Calculated properties

amorphous InGaZnO4 of low density (4.75 g/cm³), O atom (bonded to 1 Ga and 2 Zn; 2.71 Å from the defect) at interstitial H (charge -1; as H on metal; nearest metals In at 1.8 Å, Ga at 2.7 Å, Zn at 2.8 Å, Ga at 3.1 Å and In at 3.3 Å) by DFT-r2SCAN (remark: not checked against measurements; a learned potential made the glass; usually not the lowest form at this charge; without the cell's charged background, about 0.2 eV higher per unit of positive charge; with the core hole its sign may differ) => initial-state O 1s core-level shift (CLS) from the mean O binding energy in the defect-free film -0.37 eV, initial-state O 1s core-level binding energy shift relative to the same atom in the defect-free structure -0.11 eV